Simulation summary

Task: estimate the HSE12s result for Fe4CoGa (space group P4/mmm, tetragonal).
Answer: calculated band gap 0.0 eV

Q: What does sX-LDA give for the (1 1 0) surface plane of mercury(II) selenide (space group Pmn21, orthorhombic) (thickness t = 7.8 Å)?
A: The calculated band gap is 1.4 eV.
As measured, bulk HgSe (F-43m) has a band gap of 0.0 eV (zero-gap material).

Task: estimate the r2SCAN+SOC result for the (110) surface of VW2GeSi5 (space group I4mm) (9.0 Å film).
Answer: calculated band gap 0.0 eV

Q: What does GGA-PBEsol give for a thin (110)-oriented layer of SrTl (slab thickness of about 8 Å)?
A: The calculated band gap is 0.0 eV.

Q: What does HISS give for the (11-20) surface of RuRhCoAl (space group P3m1) (4.1 Å film)?
A: The calculated band gap is 0.0 eV.

Q: What does PBEsol+DMFT give for a (100) film of SrRhZn (about 9 Å thick (on the ordered crystal's own axes))?
A: The calculated band gap is 0.0 eV.

Q: What does HSE give for the (010) surface of Ti2IrSi2 (space group C2/m) (3.9 Å film)?
A: The calculated band gap is 0.0 eV.

Task: estimate the HSE result for the (11-20) surface plane of LaAg2Sn (space group P63/mmc, hexagonal) (thickness t = 11.9 Å).
Answer: calculated band gap 0.0 eV